Calculated properties

aqueous conversion of [Sc(C2H4NO2)2(H2O)3]⁺ (capped octahedral, singlet, ligand bound by 2 amine N and 2 carboxyl O) to [Sc(C2H4NO2)(C2H5NO2)(OH)(H2O)2]⁺ (pentagonal bipyramidal, singlet, ligand bound by 1 amine N and 3 carboxyl O, protonated at amine N), balanced by liquid water; ligand, in any protonation state: glycinate | LC-ωPBE-D3(BJ)/SMD//B3LYP-D4 with no outer waters (remark: not checked against measurements) | standard Gibbs energy change at 25 °C: 4.2 kJ/mol
HfSiO4 (space group I41/amd), interstitial Ni | DFT (r2SCAN) (remark: a lower state may be missing) | local moment on the Ni atom (charge +3, in its PAW sphere): 0.84 μB | local moment on the Ni atom (charge +2, in its PAW sphere): 1.58 μB | local moment on the Ni atom (charge +1, in its PAW sphere): 0.90 μB
(111)-oriented aluminum with 3.6 × 10¹⁴ bromine atoms/cm² added to its bare surface, recoil ejection of Br from the surface, kick along the outward normal to the Br atom, which has 1 Br-Al bond to the surface and is outermost, 0.83 nm² cell at 0 K, one trajectory after a recoil of 3.5 eV, the departing fragment being the kicked atoms with any ligands that hung on them, less any that have broken away | r²SCAN molecular dynamics | rise of the departing fragment (at 21.15 fs): 0.59 Å | rise of the departing fragment (at 39.6 fs): 1.03 Å | rise of the departing fragment (at 66.87 fs): 1.55 Å | rise of the departing fragment (at 107.4 fs): 2.01 Å | rise of the departing fragment (at 150.17 fs): 2.52 Å | rise of the departing fragment (at 193.02 fs): 3.01 Å
C dangling bond on a top-layer C_Si antisite back-bonded to three C atoms near the polar-face SiO₂/4H-SiC interface (model 4), 0.9 Å into the 4H-SiC from interface 1, the Si face, (0001), of 4H-SiC against SiO2, total charge 0, reaction: C-H + NH3 → C-NH2 + H2 | HSE06 + transition-state theory with a kT/h prefactor (remark: one path at one site in one model; the bonds that change differ from those named; not checked against measurements) | log10 of the zero-point-corrected forward rate per second (at 125 °C): -32.5 | log10 of the zero-point-corrected forward rate per second (at 400 °C): -13.7 | log10 of the zero-point-corrected reverse rate per second (at 125 °C): -24.1 | log10 of the zero-point-corrected reverse rate per second (at 400 °C): -8.7
TS of Sc-N bond scission in ScF₂(H₂O)-NHSc(OH)₂(H₂O) (ScN cluster model) via acid hydrolysis by H₃O⁺ in aqueous solution, 3 further explicit waters, etchant at 1 mol/L, hydrolysis; at this point: Sc-N breaks and H transfer | ωB97M-V/SMD//B3LYP-D4 | Sc-N Wiberg bond order (bond to the leaving group): 0.11 | intrinsic atomic orbital charge on the central Sc: 1.50 e | intrinsic atomic orbital charge on the leaving N: -0.99 e
m-hafnium oxide, Te substitutional on O, charge +1, spin 1/2, on the O site with 3 Hf at a mean 2.08 Å, about C1 symmetry, nucleus: O with 3 Hf at 2.05 to 2.16 Å, 3.18 Å from the atom with the most spin | hybrid DFT (HSE06) (remark: this charge is never the stable one) | net p spin on the atom (in its PAW sphere): 0.016 electrons
InGaZnO₄ in a low-density amorphous state at 5.53 g/cm³, 17 non-hydroxyl O atoms (those within 4 Å of the defect) at two interstitial H from a split H2 (charge 0; as one H on metal and a hydroxyl; the metals nearest to either H are Zn at 1.7 Å, Zn at 1.7 Å, Zn at 2.3 Å, Ga at 2.4 Å and Ga at 2.6 Å) | DFT (r2SCAN) (remark: not checked against measurements; a learned potential made the glass) | mean initial-state O 1s binding-energy shift (relative to the same atoms without the defect): 0.01 eV
titanium disilicide (TiSi₂) (space group Cmcm), interstitial B diffusion, along the migration path, B displaces a host Si atom and occupies its site | PBEsol on rescaled r²SCAN geometries (remark: not checked against measurements; one hop wasn't confirmed by a DFT saddle, so a barrier may be higher; reaching this path from the most stable site may cost more) | migration barrier for diffusion along [001] (without zero-point energy): 1.30 eV | migration barrier for diffusion along [001] (with zero-point energy from r2SCAN): 1.26 eV